DFT results

a-SiOₓ (x = 1.75, Si40O70 model), reaction Si-Si + H2 → Si-H + H-Si of one molecule with one Si-Si bond, at one 2.37 Å bond picked for a low transition state and for a low product, with the attacked Si bonded to 3 O and 1 Si, and the leaving Si to 3 O and 1 Si at angles of 107°, 110° and 112° to the bond
functional: transition-state theory on r2SCAN+rVV10
remark: not checked against measurements; the glass is a bond-switching model; other bonds change too; no tunnelling or back reaction
log10 of the prefactor in s⁻¹ (including the zero-point term, 900 °C): 9.7